Calculated properties

| Crystal | Case | Method | Remark | Result |
|---|---|---|---|---|
| α-cristobalite SiO2(101) with 4.9 F per nm² | etch step (*O)3SiF + CH3F(g) → (*O)2SiF2 + *OCH3 (CH3F breaking the Si-O back bond), 1.63 nm² cell | rev-vdW-DF2//r²SCAN+rVV10 | r2SCAN+rVV10 missed its lab check on barriers | activation barrier (from the adsorbed state) 2.54 eV; transition-state energy (relative to the separated reactants) 2.29 eV; reverse barrier 2.04 eV; overall barrier (largest rise from any state to a later one) 2.54 eV |
| amorphous HfO2 with 6.7 OH per nm² | reaction Ru(tmm)(CO)3 → Ru(tmm)(CO)2* + CO (Ru(tmm)(CO)3 = tricarbonyl(trimethylenemethane)ruthenium), 1.19 nm² cell | r²SCAN+rVV10 | this method missed its lab check on barriers; one patch of a glass that a learned potential made | activation barrier (from the adsorbed state) 1.57 eV; transition-state energy (relative to the separated reactants) 0.71 eV |
| amorphous Si3N4 film surface with NH2 and NH site densities of 4.3 and 4.3 nm⁻², respectively | reaction NH2* + benzotriazole → C6H4N3* + NH3, 1.16 nm² supercell | rev-vdW-DF2//r²SCAN+rVV10 | r2SCAN+rVV10 missed its lab check on barriers; its edge-sharing tetrahedra may be unusually reactive; one patch of a glass that a learned potential made; the saddle may be that of another motion; the slab has a lower form | activation barrier (from the adsorbed state) 1.13 eV; transition-state energy (relative to the separated reactants) 0.10 eV |
| clean dimer-reconstructed Si(001)-2×1, four dimers per supercell | reaction BH3(g) → BH2* + H* (dissociative adsorption) at the two atoms of one dimer (bare Si and bare Si), 1.18 nm² surface cell | r²SCAN+rVV10 | this method missed its lab check on barriers | activation barrier (from the adsorbed state) 0.08 eV; transition-state energy (relative to the separated reactants) -2.12 eV; reverse barrier 0.03 eV |
| otherwise H-passivated Si(001)-2×1 surface | reaction Si3H8(g) → Si2H5* + SiH3* (dissociative adsorption; Si2H5 goes to the Si atom and SiH3 to the Ge atom) at neighbouring atoms of two dimers in one row (bare Si and bare Ge), 2.36 nm² surface cell | RPBE//r²SCAN+rVV10 | r2SCAN+rVV10 missed its lab check on barriers; a lower path may exist | activation barrier (from the adsorbed state) 0.41 eV; transition-state energy (relative to the separated reactants) 0.47 eV; reverse barrier 2.04 eV; overall barrier (largest rise from any state to a later one) 0.47 eV |
| amorphous HfF4 | ligand transfer F* + AlCl(CH3)2 → Cl* + AlF(CH3)2, which hands Cl to a top Hf atom (originally bonded to 6 F), 1.39 nm² surface cell | ωB97M-V//r²SCAN+rVV10 | r2SCAN+rVV10 missed its lab check on barriers; a barrierless path may exist; a ligand has nearly transferred in the adsorbed state; a lower path may exist; much of the barrier may be the way back from a partly reacted state; one site of one small amorphous model | activation barrier (from the adsorbed state) 0.97 eV; overall barrier (largest rise from any state to a later one, desorption included) 1.78 eV |
| bare copper(111) | reaction RuO4 → RuO4* (between the inhibitors) at a full inhibitor layer of benzotriazole (bound by benzotriazole → C6H4N3* + ½ H2; 4.7 per nm²), less one molecule per cell,, 1.48 nm² supercell | rev-vdW-DF2//r²SCAN+rVV10 | not checked against measurements; the adsorbed precursor is ionized, so this holds only at about one per cell; the inhibitors move aside, over an unknown barrier; the top may be a constrained point on the way into the layer | activation barrier (from the adsorbed state) 0.29 eV |
| bare alpha-Al2O3(0001) | etch step NF3(g) → F (on 1 Al) + NF2 (on 1 O) (NF3 breaking its N-F bond), 1.37 nm² surface cell | HSE06-D3(BJ)//r²SCAN+rVV10 | not checked against measurements; a lower path may exist | activation barrier (from the adsorbed state) 0.40 eV; transition-state energy (relative to the separated reactants) -0.16 eV; reverse barrier 1.69 eV; overall barrier (largest rise from any state to a later one) 0.45 eV |